Simulation summary

formula  symmetry  case  theory  remark  result
(100) Al₃Ga₂O₈ surface  C2/m  13.5 Å film  HSE06  -  DOS within ~0.2 eV of E_F 0.394 states/eV per atom
NiFe₃Mn  I4mm  -  HSE06  -  DOS within ~0.2 eV of E_F 0.394 states/eV per atom; degree of spin polarisation around E_F -47.34 %; maximum spin magnetic moment on a single atom 3.228 μB
MgLa2Zn  Fm-3m  (110) surface, 13.4 Å film  r²SCAN  -  DOS within ~0.2 eV of E_F 0.947 states/eV per atom
Sc₃Sb₂S  P3̄m1  -  r2SCAN+SOC  -  DOS within ~0.2 eV of E_F 0.334 states/eV per atom
Ti3Mo3Ge2Si  P-62m  (10-10) surface, 18.1 Å film  HSE06  -  DOS within ~0.2 eV of E_F 0.481 states/eV per atom
Cu₄Ag  P4/mmm  -  HSE06  -  DOS within ~0.2 eV of E_F 0.238 states/eV per atom
LaCa₅N₄  C2/m  -  HSEsol  -  DOS within ~0.2 eV of E_F 0.128 states/eV per atom
(0001) SnGa₂Mn₂ surface  P3̄m1  5.0 Å film  LDA  -  DOS within ~0.2 eV of E_F 0.873 states/eV per atom; degree of spin polarisation around E_F -49.51 %; maximum spin magnetic moment on a single atom 3.245 μB
(001) Pt₆MnTi₅ surface  Immm  5.9 Å film  r²SCAN  doubtful  DOS within ~0.2 eV of E_F 0.786 states/eV per atom; degree of spin polarisation around E_F -2.95 %; maximum spin magnetic moment on a single atom 3.895 μB
Pt2ZnGa2  P4/mbm  (100) surface, 3.5 Å film  HISS  -  DOS within ~0.2 eV of E_F 0.446 states/eV per atom
InPd  P2₁3  -  LDA  doubtful  DOS within ~0.2 eV of E_F 0.288 states/eV per atom
(112̄0) Ni₃Si₄ surface  R3̄m  9.0 Å film  BLYP  -  DOS within ~0.2 eV of E_F 0.351 states/eV per atom
(0001) V₃C₂ surface  R3̄c  9.1 Å film  r²SCAN  -  DOS within ~0.2 eV of E_F 0.770 states/eV per atom
(100) AlZnZr₂ surface  I4/mmm  6.4 Å film  PBEsol  -  DOS within ~0.2 eV of E_F 1.056 states/eV per atom
MoZrHf  -  thin film exposing the (100) face, about 8 Å thick  LDA  -  DOS within ~0.2 eV of E_F 1.310 states/eV per atom
(100) Ni₂CoW surface  I4/mmm  3.5 Å film  vdW-DF2  -  DOS within ~0.2 eV of E_F 1.383 states/eV per atom